First-principles data

Calculations on orthorhombic GaAsO₄ [No. 20] (T = 600 K) with r2SCAN meta-GGA yield a lattice thermal conductivity κL in the a direction of 2.6 W m⁻¹ K⁻¹, a lattice thermal conductivity along the b axis of 2.7 W m⁻¹ K⁻¹ and a c-axis lattice thermal conductivity of 4.5 W m⁻¹ K⁻¹.
Calculations on monoclinic BaMo₂O₂(P₂O₇)₂ [No. 14] (T = 300 K) with r2SCAN+U yield a lattice thermal conductivity κL in the a direction of 1.8 W m⁻¹ K⁻¹, a lattice thermal conductivity along the b axis of 1.3 W m⁻¹ K⁻¹ and a c-axis lattice thermal conductivity of 1.2 W m⁻¹ K⁻¹.
Calculations on triclinic AgS₂O₇ [No. 2] (T = 300 K) with r2SCAN meta-GGA yield a lattice thermal conductivity κL in the a direction of 1.3 W m⁻¹ K⁻¹, a lattice thermal conductivity along the b axis of 1.4 W m⁻¹ K⁻¹ and a c-axis lattice thermal conductivity of 1.5 W m⁻¹ K⁻¹.
Calculations on cubic double perovskite Sr₂AlNbO₆ (T = 600 K) with r2SCAN meta-GGA yield a lattice thermal conductivity of 4.2 W m⁻¹ K⁻¹, a monoisotopic lattice thermal conductivity of 4.2 W m⁻¹ K⁻¹, a lattice thermal conductivity at a grain size of 100 nm of 4.0 W m⁻¹ K⁻¹, a phononic thermal diffusivity of 1.3 mm²/s, a heat-capacity-weighted mean anharmonic linewidth relative to frequency (%) of 5.3 and a force from third-order IFCs as % of that from second-order IFCs at classical thermal displacements of 17.
With r2SCAN+U, we obtain for kieserite-type MnSeO₄·H₂O (T = 300 K) a lattice thermal conductivity of 2.4 W m⁻¹ K⁻¹, a monoisotopic lattice thermal conductivity of 2.4 W m⁻¹ K⁻¹, a lattice thermal conductivity at a grain size of 100 nm of 2.1 W m⁻¹ K⁻¹, a phononic thermal diffusivity of 1.1 mm²/s and a heat-capacity-weighted mean anharmonic linewidth relative to frequency (%) of 3.3.
With r2SCAN meta-GGA, we obtain for monoclinic CsInP₂O₇ [No. 14] (T = 300 K) a lattice thermal conductivity of 0.89 W m⁻¹ K⁻¹, a monoisotopic lattice thermal conductivity of 0.89 W m⁻¹ K⁻¹, a lattice thermal conductivity at a grain size of 100 nm of 0.82 W m⁻¹ K⁻¹, a phononic thermal diffusivity of 0.49 mm²/s and a heat-capacity-weighted mean anharmonic linewidth relative to frequency (%) of 3.5.
With r2SCAN meta-GGA, we obtain for BaB2S3O13 [Pnma] (at 300 K) a lattice thermal conductivity κL in the a direction of 1.6 W m⁻¹ K⁻¹, a lattice thermal conductivity along the b axis of 1.0 W m⁻¹ K⁻¹ and a c-axis lattice thermal conductivity of 2.7 W m⁻¹ K⁻¹.
Calculations on monoclinic Gd₂W₄O₁₅ [No. 14] (T = 300 K) with r2SCAN meta-GGA yield a lattice thermal conductivity of 1.3 W m⁻¹ K⁻¹, a monoisotopic lattice thermal conductivity of 1.3 W m⁻¹ K⁻¹, a lattice thermal conductivity at a grain size of 100 nm of 1.1 W m⁻¹ K⁻¹, a phononic thermal diffusivity of 0.70 mm²/s and a heat-capacity-weighted mean anharmonic linewidth relative to frequency (%) of 3.1.
Calculations on monoclinic PdSO₃ [No. 11] (T = 300 K) with r2SCAN+rVV10 yield a lattice thermal conductivity κL in the a direction of 3.7 W m⁻¹ K⁻¹, a lattice thermal conductivity along the b axis of 17 W m⁻¹ K⁻¹ and a c-axis lattice thermal conductivity of 9.5 W m⁻¹ K⁻¹.
Calculations on monoclinic YScGe₂O₇ [No. 5] (T = 300 K) with r2SCAN meta-GGA yield a lattice thermal conductivity κL in the a direction of 3.6 W m⁻¹ K⁻¹, a lattice thermal conductivity along the b axis of 2.5 W m⁻¹ K⁻¹ and a c-axis lattice thermal conductivity of 3.3 W m⁻¹ K⁻¹.
Calculations on Ca₃Rh₂Ge₃O₁₂ garnet (T = 600 K) with r2SCAN meta-GGA yield a lattice thermal conductivity of 4.6 W m⁻¹ K⁻¹, a monoisotopic lattice thermal conductivity of 4.6 W m⁻¹ K⁻¹, a lattice thermal conductivity at a grain size of 100 nm of 3.6 W m⁻¹ K⁻¹, a phononic thermal diffusivity of 1.4 mm²/s, a CV per unit volume of 3.22 MJ/(m³ K) and a heat-capacity-weighted mean anharmonic linewidth relative to frequency (%) of 2.4.
Calculations on azurite Cu₃(CO₃)₂(OH)₂ (T = 300 K) with r2SCAN meta-GGA yield a lattice thermal conductivity κL in the a direction of 4.5 W m⁻¹ K⁻¹, a lattice thermal conductivity along the b axis of 4.2 W m⁻¹ K⁻¹ and a c-axis lattice thermal conductivity of 4.4 W m⁻¹ K⁻¹.